DFT results

Mg2SnSiP4 (I-4), holes by HSE06 + spin-orbit coupling → peak thermoelectric power factor per relaxation time at 300 K for a thermopower magnitude of 100 μV/K or more 22 ×10¹⁰ W/(m K² s)
Ga2BaGeSe6 (No. 1), p-type conduction by HSE06 + spin-orbit coupling → peak thermoelectric power factor per relaxation time at 300 K for a thermopower magnitude of 100 μV/K or more 14 ×10¹⁰ W/(m K² s)
BaMgSi (P4/nmm), holes by HSE06 + spin-orbit coupling → thermopower at 600 K for a doping level of 1e+18 cm⁻³ 23 μV K⁻¹, thermopower at 600 K for a doping level of 1e+19 cm⁻³ 24 μV K⁻¹, thermopower at 600 K for a doping level of 1e+20 cm⁻³ 32 μV K⁻¹, thermopower at 600 K for a doping level of 1e+21 cm⁻³ 36 μV K⁻¹
NiPdO3 (R-3), at 600 K by r2SCAN+U → 50% quantile of the κ_L-weighted phonon frequency distribution 92 1/cm, 90% quantile of the κ_L-weighted phonon frequency distribution 180 1/cm